Calculated properties

tetragonal SnZrTe in P4/nmm, isolated Cr impurity; DFT-r2SCAN (remark: it replaces Zr; with a chemical potential of -1.49 eV for the replaced atom); heat of solution from its element 0.90 eV
3C-IrSrO3, isolated Sc impurity; DFT-r2SCAN (remark: it replaces Ir; with a chemical potential of 0.0 eV for the replaced atom); heat of solution from its element -8.55 eV
MnAuSb in F-43m, dilute Ge solute; DFT-r2SCAN (remark: it replaces Sb; with a chemical potential of 0.0 eV for the replaced atom); heat of solution from its element 0.00 eV
hexagonal VNb3S6 in P6_322, dilute F dopant on a S site; DFT-r2SCAN (remark: with a chemical potential of -2.24 eV for the replaced atom); heat of solution from its element -3.05 eV